{"compound": "YFBr2", "space_group": "Immm", "system": "isolated sheet, 2 monolayers", "method": "rev-vdW-DF2", "computed bandgap [eV]": 3.55}
{"compound": "Co5Ni2", "system": "film with its surfaces parallel to the (001) planes, roughly 11 Å in thickness, corresponding to a {210} face of the cubic parent", "method": "HSE", "computed bandgap [eV]": 0.00}